With r2SCAN with HSE06 band edges, we obtain for substitutional Al in diamond-cubic Ge (space group Fd-3m) (remark: this method missed its lab check) a most positive stable charge of 0.00 e and a lowest charge state that is stable of -1 e.